| Crystal | Space group | Method | Volume [Å³/atom] |
|---|---|---|---|
| orthorhombic Sc3ZrN4 | Cmmm | r2SCAN | 11.5 |